Calculated properties

Ga$_2$PtFe (P4/mmm); GGA-PBEsol; lowest optical phonon at the zone centre (negative if imaginary): 87.58 cm⁻¹
ZnSnAs2 (P3m1); PET-MAD-S 1.6 (machine-learned potential); lowest optical phonon at the zone centre (negative if imaginary): 48.25 cm⁻¹
InSbSeTe2 (R3m); DFT-LDA; lowest optical phonon at the zone centre (negative if imaginary): 44.35 cm⁻¹
Mo$_2$WNb$_2$ (I4/mmm); MACE-MPA-0 (machine-learned potential); lowest optical phonon at the zone centre (negative if imaginary): 95.40 cm⁻¹
AlSc$_2$YN$_4$ (R3m); MACE-MPA-0 (machine-learned potential); lowest optical phonon at the zone centre (negative if imaginary): 118.2 cm⁻¹
RuC$_2$ (Pmmn); PET-MAD-S 1.6 (machine-learned potential); lowest optical phonon at the zone centre (negative if imaginary): 110.5 cm⁻¹
Bi$_2$GaIn (P3m1); PET-OMAD-S (machine-learned potential); lowest optical phonon at the zone centre (negative if imaginary): 21.86 cm⁻¹
MoHfCN (P3m1); DFT-LDA; lowest optical phonon at the zone centre (negative if imaginary): 149.6 cm⁻¹
Fe$_2$Mn (Cmmm); MEAM (force field); lowest optical phonon at the zone centre (negative if imaginary): 60.41 cm⁻¹
Bi$_2$Sb$_2$Se$_3$Te$_3$ (Pm); PBE+D4; lowest optical phonon at the zone centre (negative if imaginary): 37.04 cm⁻¹
BiYNa (I4/mmm); SevenNet-0 (machine-learned potential); lowest optical phonon at the zone centre (negative if imaginary): 42.22 cm⁻¹
TaNbN2 (P-6m2); GGA-PBEsol; lowest optical phonon at the zone centre (negative if imaginary): 151.1 cm⁻¹